First-principles data

r2SCAN predicts that Ti4RuAg (space group P4/mmm) has a plasma frequency of 3.42 eV, an rms band velocity at the Fermi level of 4.00 ×10⁵ m/s, a resistivity–mean free path product (ρλ) of 17.5 ×10⁻¹⁶ Ω m², a minimum unscreened plasma frequency of 2.39 eV, a maximum Drude plasma frequency of 3.83 eV and a resistivity–mean free path product along the best axis of 13.8 ×10⁻¹⁶ Ω m².
r2SCAN gives Mg4Pd7Ga6 (space group Im-3m) a plasma frequency of 5.45 eV, an rms band velocity at the Fermi level of 7.50 ×10⁵ m/s and a resistivity–mean free path product (ρλ) of 13.0 ×10⁻¹⁶ Ω m².
r2SCAN gives HfNi6Ga (space group P4/mmm) a plasma frequency of 2.89 eV, an rms band velocity at the Fermi level of 2.59 ×10⁵ m/s, a resistivity–mean free path product (ρλ) of 19.8 ×10⁻¹⁶ Ω m², a minimum unscreened plasma frequency of 2.78 eV, a maximum Drude plasma frequency of 2.94 eV and a resistivity–mean free path product along the best axis of 19.8 ×10⁻¹⁶ Ω m².
r2SCAN predicts that Ti2Rh3Ga (space group P-3m1) has a plasma frequency of 2.39 eV, an rms band velocity at the Fermi level of 1.92 ×10⁵ m/s, a resistivity–mean free path product (ρλ) of 18.2 ×10⁻¹⁶ Ω m², a minimum unscreened plasma frequency of 2.25 eV, a maximum Drude plasma frequency of 2.46 eV and a resistivity–mean free path product along the best axis of 17.2 ×10⁻¹⁶ Ω m².
r2SCAN gives SrPd2Au (space group R-3m) a plasma frequency of 2.96 eV, an rms band velocity at the Fermi level of 4.94 ×10⁵ m/s, a resistivity–mean free path product (ρλ) of 30.4 ×10⁻¹⁶ Ω m², a minimum unscreened plasma frequency of 2.72 eV, a maximum Drude plasma frequency of 3.38 eV and a resistivity–mean free path product along the best axis of 26.2 ×10⁻¹⁶ Ω m².
r2SCAN gives ScHfZr (space group I4mm) a plasma frequency of 3.49 eV, an rms band velocity at the Fermi level of 2.71 ×10⁵ m/s, a resistivity–mean free path product (ρλ) of 11.8 ×10⁻¹⁶ Ω m², a minimum unscreened plasma frequency of 3.35 eV, a maximum Drude plasma frequency of 3.76 eV and a resistivity–mean free path product along the best axis of 10.6 ×10⁻¹⁶ Ω m².
r2SCAN gives Y3Mg2Pd4 (space group C2/m) a plasma frequency of 3.44 eV, an rms band velocity at the Fermi level of 4.53 ×10⁵ m/s, a resistivity–mean free path product (ρλ) of 20.0 ×10⁻¹⁶ Ω m², a minimum unscreened plasma frequency of 2.45 eV, a maximum Drude plasma frequency of 4.22 eV and a resistivity–mean free path product along the best axis of 14.3 ×10⁻¹⁶ Ω m².
r2SCAN gives La2RhSn2 (space group C2/m) a plasma frequency of 2.32 eV, an rms band velocity at the Fermi level of 3.65 ×10⁵ m/s, a resistivity–mean free path product (ρλ) of 35.9 ×10⁻¹⁶ Ω m², a minimum unscreened plasma frequency of 1.46 eV, a maximum Drude plasma frequency of 3.26 eV and a resistivity–mean free path product along the best axis of 19.6 ×10⁻¹⁶ Ω m².
r2SCAN gives Rh3Pt5 (space group P4/mmm) a plasma frequency of 6.39 eV, an rms band velocity at the Fermi level of 4.36 ×10⁵ m/s, a resistivity–mean free path product (ρλ) of 5.97 ×10⁻¹⁶ Ω m², a minimum unscreened plasma frequency of 5.27 eV, a maximum Drude plasma frequency of 6.88 eV and a resistivity–mean free path product along the best axis of 4.98 ×10⁻¹⁶ Ω m².
r2SCAN gives Sc6Co5Pt (space group Cmmm) a plasma frequency of 4.28 eV, an rms band velocity at the Fermi level of 5.66 ×10⁵ m/s, a resistivity–mean free path product (ρλ) of 15.8 ×10⁻¹⁶ Ω m², a minimum unscreened plasma frequency of 4.16 eV, a maximum Drude plasma frequency of 4.42 eV and a resistivity–mean free path product along the best axis of 14.9 ×10⁻¹⁶ Ω m².
r2SCAN predicts that Mg8Rh2Bi3 (space group Cmmm) has a plasma frequency of 3.26 eV, an rms band velocity at the Fermi level of 5.68 ×10⁵ m/s, a resistivity–mean free path product (ρλ) of 28.4 ×10⁻¹⁶ Ω m², a minimum unscreened plasma frequency of 2.09 eV, a maximum Drude plasma frequency of 3.86 eV and a resistivity–mean free path product along the best axis of 22.2 ×10⁻¹⁶ Ω m².
Measurements on TaSi2 (P6222) find a plasma energy of 2.6 eV (optical). r2SCAN gives hexagonal tantalum disilicide a plasma frequency of 3.65 eV, an rms band velocity at the Fermi level of 4.91 ×10⁵ m/s, a resistivity–mean free path product (ρλ) of 19.7 ×10⁻¹⁶ Ω m², a minimum unscreened plasma frequency of 3.34 eV, a maximum Drude plasma frequency of 4.20 eV and a resistivity–mean free path product along the best axis of 19.5 ×10⁻¹⁶ Ω m².
r2SCAN gives TiZnAl (space group P-6m2) a plasma frequency of 3.37 eV, an rms band velocity at the Fermi level of 4.15 ×10⁵ m/s, a resistivity–mean free path product (ρλ) of 18.5 ×10⁻¹⁶ Ω m², a minimum unscreened plasma frequency of 2.11 eV, a maximum Drude plasma frequency of 5.03 eV and a resistivity–mean free path product along the best axis of 8.75 ×10⁻¹⁶ Ω m².
r2SCAN gives Ni6Ga8Si (space group R-3) a plasma frequency of 5.13 eV, an rms band velocity at the Fermi level of 7.30 ×10⁵ m/s, a resistivity–mean free path product (ρλ) of 14.7 ×10⁻¹⁶ Ω m², a minimum unscreened plasma frequency of 4.20 eV, a maximum Drude plasma frequency of 5.53 eV and a resistivity–mean free path product along the best axis of 13.2 ×10⁻¹⁶ Ω m².
r2SCAN predicts that Ca3LaAu4 (space group Im-3m) has a plasma frequency of 5.35 eV, an rms band velocity at the Fermi level of 6.28 ×10⁵ m/s and a resistivity–mean free path product (ρλ) of 11.4 ×10⁻¹⁶ Ω m².
r2SCAN gives Zr3C2 (space group R-3m) a plasma frequency of 2.53 eV, an rms band velocity at the Fermi level of 3.10 ×10⁵ m/s, a resistivity–mean free path product (ρλ) of 27.2 ×10⁻¹⁶ Ω m², a minimum unscreened plasma frequency of 1.64 eV, a maximum Drude plasma frequency of 2.87 eV and a resistivity–mean free path product along the best axis of 22.2 ×10⁻¹⁶ Ω m².